Task: estimate the DD-RSH-CAM result for manganese in an interstitial position in 3R-MoS2 (space group R3m).
Answer: distance from the Mn atom to its nearest neighbour, S (charge +2) 2.45 Å, distance from the Mn atom to its nearest neighbour, S (charge +1) 2.45 Å and distance from the Mn atom to its nearest neighbour, S (charge 0) 2.43 Å

Q: What does DD-RSH-CAM give for manganese incorporated on the hafnium sublattice in CdI2-type HfS2 (remark: this charge state isn't settled)?
A: The distance from the Mn atom to its nearest neighbour, S (charge +1) is 2.44 Å, the displacement of the Mn atom from the lattice site (charge +1) is 0.01 Å, the distance from the Mn atom to its nearest neighbour, S (charge 0) is 2.47 Å, the displacement of the Mn atom from the lattice site (charge 0) is 0.00 Å, the distance from the Mn atom to its nearest neighbour, S (charge -1) is 2.43 Å and the displacement of the Mn atom from the lattice site (charge -1) is 0.00 Å.